DFT results

Calculations on BaThN₂ [P6₃/mmc] with r²SCAN yield a net magnetic moment μ of 0.0 Bohr magnetons per atom. Calculations on cubic CoO(100) covered by hexagonal Ti(10-10) with r2SCAN+rVV10 yield a shortest distance across the interface of 1.86 Å.